First-principles data

At the DFT-PBE level, Be₃Mn₂Pt (P6₃/mmc) shows a density of 8.31 g/cm³, an energy above competing phases of 43 meV/atom, a cohesive energy of 4.42 eV/atom and a states at Fermi level of 0.11 per eV per atom.
According to vdW-DF-cx, SbTe (P3̄m1) has a density of 6.56 g/cm³, an energy above competing phases of 2 meV/atom and a states at Fermi level of 0.03 per eV per atom.
At the DFT-r2SCAN level, AgSeTl (Pnma) shows a density of 8.74 g/cm³, an energy above competing phases of -10 meV/atom and a cohesive energy of 2.81 eV/atom. Measurements on it find a density of 8.93 g/cm³ (TiNiSi type, X-ray diffraction).
At the DFT-r2SCAN level, B₃Ca₄GdO₁₀ (Cm) shows a density of 3.76 g/cm³, an energy above competing phases of -1 meV/atom and a cohesive energy of 6.51 eV/atom. Measurements on it find a density of 3.736 g/cm³ (single crystal, calculated from X-ray cell).